Formula	Space group	Theory	Computed band gap [eV]
NiPd3Sb2	Cmc21, orthorhombic	r2SCAN meta-GGA	0.00